the first intermediate in the aqueous cleavage of the Ta-O bond of TaO(OH)2-OTaO(OH)2 (a cluster model of Ta2O5) by HF2⁻ with NH4⁺, 3 further explicit waters, etchant at 1 mol/L, its parts already together, a path on which the metal first binds the new group; at this point: with the bond whole and a new group other than water on the metal | ωB97M-V/SMD//B3LYP-D4 | Ta-O Wiberg bond order (bond to the leaving group) 0.65
fourth intermediate in the aqueous cleavage of the Ta-O bond of TaO(OH)2-OTaO(OH)2 (a cluster model of Ta2O5) by HO2⁻ (keeping its O-O bond), 3 further explicit waters, etchant at 1 mol/L, a path on which the metal first binds the new group; at this point: with the bond whole and a new group other than water on the metal | ωB97M-V/SMD//B3LYP-D4 | Ta-O Wiberg bond order (bond to the leaving group) 0.45 | central Ta atomic charge (IAO) 1.94 e | IAO atomic charge on the departing O atom -0.82 e
second transition state in the aqueous cleavage of the Ta-O bond of TaO(OH)2-OTaO(OH)2 (a cluster model of Ta2O5) by two HF, 3 further explicit waters, etchant at 1 mol/L, its parts already together, a path on which the metal first binds the new group; at this point: Ta-F forms and H transfer | ωB97M-V/SMD//B3LYP-D4 | Ta-O Wiberg bond order (bond to the leaving group) 0.94 | central Ta atomic charge (IAO) 2.08 e | IAO atomic charge on the departing O atom -0.79 e